Calculated properties

| Crystal | Case | Theory | Remark | ΔP$_{min}$, lowest principal value of the transition-state elastic dipole tensor less the orientational average of the ground-state one (P > 0 for expansion) [eV] | Intermediate principal component of the activation elastic dipole, saddle point minus orientation-averaged ground state (positive if it expands the crystal) [eV] | max. principal value of the migration dipole tensor, transition state minus orientational average of the ground state (> 0 for expansion) [eV] |
|---|---|---|---|---|---|---|
| indium phosphide (InP) | interstitial chlorine ($\mathrm{Cl_{i}}$) diffusion, path: the lowest for long-range travel, charge -1 | HSE06 | the same calculation in r2SCAN missed its lab check | -2.6 | -0.7 | 7.4 |